OOH adsorbed on Ru(0001) precovered with 2.9 PF3 per nm², 1.02 nm² cell by optB88-vdW//rev-vdW-DF2 (remark: the same calculation in rev-vdW-DF2 missed its lab check on clean surfaces; an adsorbed state may be short-lived) → formation energy (against H2O(g) and H2(g)) 2.48 eV
C interstitial near the interface of SiO₂ on both c-plane faces of 4H-SiC (model no. 3), 0.6 Å into the amorphous SiO2 from interface 2, the C face, (000-1), of 4H-SiC against SiO2, bonded to 1 C + 1 O at charge +2, bonded to 1 C + 1 H + 1 O + 1 Si at charge -2, Fermi level at the VBM of 4H-SiC, against graphite by HSE06 (remark: one site in one model; includes a wider rearrangement of the stack; the defect moves or rebonds away from this site; not checked against measurements) → formation energy (charge -2) 8.40 eV
HCO on Mo(321) with preadsorbed ethylbenzene (1.2 molecules/nm²), 1.67 nm² cell, PhEt: ethylbenzene by RPBE//rev-vdW-DF2 (remark: the same calculation in rev-vdW-DF2 missed its lab check on clean surfaces) → formation energy (against CH4(g), H2O(g) and H2(g)) 0.89 eV
cyclo-CCHCH(O)CHCH adsorbed on Rh(100) by RPBE//rev-vdW-DF2 (remark: the same calculation in rev-vdW-DF2 missed its lab check) → formation energy (against H2O(g), CH4(g) and H2(g)) 7.48 eV
cyclo[C(CH3)CH2CH2CH2CH2] adsorbed on Ir(100) by r2SCAN+rVV10//rev-vdW-DF2 (remark: the same calculation in rev-vdW-DF2 missed its lab check) → formation energy (against CH4(g) and H2(g)) 3.88 eV